Calculated properties

## amorphous In-Ga-Zn oxide (In:Ga:Zn = 1:2:1), O atom (bonded to 1 In, 1 Ga and 1 Zn; 2.73 Å from the defect) at an O vacancy holding one H (charge +1; as H on metal; the missing O was bonded to 2 Ga and 1 Zn; nearest metals Ga at 1.7 Å, Zn at 2.2 Å, Ga at 2.9 Å, Ga at 3.0 Å and Zn at 3.3 Å)
LAK on r2SCAN geometries results
remark: such values missed their lab check; a learned potential made the glass; includes a lasting rearrangement of the glass
¹⁷O quadrupolar coupling constant C_Q: 5.31 MHz

## a-InZnO (In:Zn = 1:2), O atom (bonded to 1 In and 3 Zn at 1.90 to 2.24 Å), defect-free, quenched sample 7
r2SCAN with semicore states results
remark: such values missed their lab check; a learned potential made the glass
¹⁷O quadrupolar coupling constant C_Q: 3.57 MHz

## a-GaZnO (Ga:Zn = 1:1), O atom (bonded to 1 Ga and 2 Zn at 1.78 to 1.95 Å), defect-free, quenched sample 4
LAK on r2SCAN geometries results
remark: such values missed their lab check; a learned potential made the glass
¹⁷O quadrupolar coupling constant C_Q: 4.68 MHz

## amorphous In-Zn oxide (In:Zn = 1:5), O atom (bonded to 1 In and 3 Zn; 2.94 Å from the defect) at an O vacancy holding one H (charge +1; as H on metal; the missing O was bonded to 4 Zn; nearest metals Zn at 1.9 Å, Zn at 2.0 Å, Zn at 2.1 Å, Zn at 3.1 Å and Zn at 3.1 Å)
HSE06 on r2SCAN geometries results
remark: such values missed their lab check; a learned potential made the glass
¹⁷O quadrupolar coupling constant C_Q: -1.43 MHz

## a-InGaO (In:Ga = 3:1), O atom (bonded to 2 In and 1 Ga at 1.87 to 2.33 Å), defect-free, quenched sample 7
LAK on r2SCAN geometries results
remark: such values missed their lab check; a learned potential made the glass
¹⁷O quadrupolar coupling constant C_Q: -3.25 MHz

## In-Ga-Zn oxide (amorphous, 2:1:3 metal atomic ratio), O atom (bonded to 2 In, 1 Ga and 1 Zn; to 1 In, 1 Ga and 1 Zn without the defect; 2.90 Å from the defect) at interstitial H (charge -1; as H on metal; nearest metals Ga at 1.6 Å, Zn at 1.9 Å, Zn at 3.1 Å, In at 3.2 Å and In at 3.3 Å)
HSE06 on r2SCAN geometries results
remark: such values missed their lab check; a learned potential made the glass; usually not the lowest form at this charge; includes a lasting rearrangement of the glass
¹⁷O quadrupolar coupling constant C_Q: 2.07 MHz

## a-InGaO (In:Ga = 1:2), O atom (bonded to 3 In and 1 Ga; 3.88 Å from the defect) at interstitial H (charge -1; as a hydroxyl; nearest metals Ga at 2.4 Å, Ga at 2.6 Å, In at 2.7 Å, Ga at 2.9 Å and In at 2.9 Å)
r2SCAN results
remark: such values missed their lab check; a learned potential made the glass; metals trap two of the electrons, and in HSE06 such forms are almost never as stable as charge +1; includes a lasting rearrangement of the glass
¹⁷O quadrupolar coupling constant C_Q: -1.96 MHz
ηQ: 0.67

## In-Ga-Zn oxide (amorphous, 1:4:1 metal atomic ratio), O atom (neighbours Ga at 1.88 Å (which has 4 O), Ga at 1.95 Å (5 O), Ga at 1.95 Å (4 O); 3.85 Å from the defect) at an O vacancy (charge 0; the missing O was bonded to 2 Ga and 1 Zn; nearest metals Ga at 1.5 Å, Ga at 1.6 Å, Zn at 2.7 Å, Ga at 3.0 Å and Ga at 3.5 Å)
LAK on r2SCAN geometries results
remark: such values missed their lab check; a learned potential made the glass
¹⁷O quadrupolar coupling constant C_Q: 5.22 MHz
ηQ: 0.35